Computed values

Within r²SCAN+rVV10, an inhibitor layer of (dimethylamino)trimethylsilane (bound by SiMe3(NMe2) → SiC5H14N* + ½ H2) on bare copper(100) (1.01 nm² periodic slab, molecular surface concentration 1.0 nm⁻²) is found to have a mean length of the C-Cu bonds to the surface of 2.13 Å, a mean length of the N-Cu bonds to the surface of 2.16 Å, a mean Bader charge of a molecule's largest adsorbed fragment of -0.37 e and a change in the cell's dipole moment from the uninhibited surface (positive if its positive end points outward) of 0.61 e Å.